First-principles data

Crystal & Space group & Case & Functional & Remark & Result \\
\hline
NaMn5Ir4As & P4/nmm & - & DFT-r2SCAN & - & mass per unit volume 11.30 g/cm3; energy relative to the most stable decomposition products 143 meV/atom; cohesive energy 4.80 eV/atom; density of states at the Fermi level 0.47 per eV per atom \\
orthorhombic Rh₅Cd₂SiB₂ & Pmmm & - & DFT-r2SCAN & - & compression modulus 186 GPa \\
trigonal Ga₁₆V₂O₂₉ & P321 & - & DFT-HSE06 & - & calculated direct gap E_g^dir 4.77 eV; bandgap calculated with spin–orbit coupling (SOC) 4.77 eV \\
trigonal MoSeS & P-3m1 & - & DD-r2SCANH with spin-orbit coupling & - & offset of the lowest direct gap above the band gap computed with DD-r²SCANH 0.69 eV \\
tetragonal CdSb₂O₆ & P4₂/mnm & - & r2SCAN+rVV10 & - & mass per unit volume 6.85 g/cm3; cohesive energy 4.23 eV/atom \\
monoclinic NaCa₂Ta₃O₁₀ & P2₁ & - & DFT-HSE06 & - & calculated VBM–CBM gap 4.31 eV \\
monoclinic Co₃CuGe₄ & Pm & - & DFT-PBEsol & - & average volume per atom 13.1 Å³ per atom \\
Li4Ta3Mo4Re3N16 & Amm2 & (211) surface & DFT-r2SCAN & may be polar & specific surface energy 2.16 J/m2 \\
orthorhombic Mg₂CdSb₂ & Ibca & (011) surface plane & DFT-r2SCAN & - & specific surface energy 0.47 J/m2 \\
monoclinic ScAlB₂O₆ & C2/c & - & DFT-HSE06 & - & calculated direct gap E_g^dir 6.44 eV \\
hexagonal Sr₃SbBO₃ & P6₃/mmc & - & DFT-r2SCAN & - & compression modulus 57 GPa \\
trigonal Ca₃Mg₃TlIn₂Si₃SbAs₂ & P31m & - & DFT-HSE06 & - & calculated VBM–CBM gap 0.64 eV \\
monoclinic NbSe₂S₂ & C2/m & H at an interstitial site & r2SCAN+rVV10, against HSE06's band edges & - & H⁺ interstitial formation energy at the valence band edge 0.15 eV \\
Ba3Ag2O4Br2 & I4/mmm & - & r2SCAN+rVV10 & - & net magnetic moment μ 0.00 μB per atom \\
trigonal Al₂₃O₇ & P3m1 & - & r2SCAN+rVV10 & - & modulus of elasticity in shear 70 GPa; elastic modulus (E) 175 GPa \\
monoclinic CeBiHf₆Si₈O₃₂ & Cm & - & DFT-r2SCAN & the magnetic order is undecided & site magnetic moment (max.) 0.15 Bohr magnetons; μ_0M_s 0.02 T; energy gain of the FM state over the most stable alternative spin configuration 0.0 meV per magnetic atom \\